{"formula": "Ta2O5", "sg": "Pmmn", "case": "(010) surface, 13.1 Å film", "xc": "DFT-PBEsol", "remark": "doubtful: it includes the strain energy of another functional's geometry", "surface energy [J/m²]": 0.9}
{"formula": "orthorhombic tridymite (silica)", "sg": "C222_1", "case": "(110)-oriented surface, d_slab = 4.4 Å", "xc": "PBE+D3(BJ)", "remark": "doubtful: it includes the strain energy of another functional's geometry", "surface energy [J/m²]": 0.6, "measured": "SiO2 (phase not stated): mean surface energy = 0.287 J/m² (surface free energy in vacuo)"}